First-principles data

ordered MgSe$_{0.5}$S$_{0.5}$ in #115; r2SCAN meta-GGA; electronic part of the relative permittivity at the r²SCAN level 4.01